Computed values

[revPBE] trigonal Te [P3221], (10-11) surface, 14.8 Å film (remark: doubtful: it includes the strain energy of another functional's geometry): surface energy γ = 0.1 J/m^2
[GGA-PBEsol] TiRuNiGa(110) [P4mm], slab thickness = 4.3 Å: surface energy γ = 1.8 J/m^2
[GGA-PBE] niobium arsenide(110) [I4_1md], slab thickness = 6.1 Å (remark: doubtful: it includes the strain energy of another functional's geometry): surface energy γ = 1.8 J/m^2
[GGA-PBEsol] wurtzite cadmium(II) oxide(10-10) [P6_3mc], slab thickness = 6.3 Å: surface energy γ = 0.8 J/m^2; vs measured: CdO (Fm-3m): mean surface energy = 0.5 J/m² (rough surface enthalpy from heat of dissolution of powder, heat of solution calorimetry)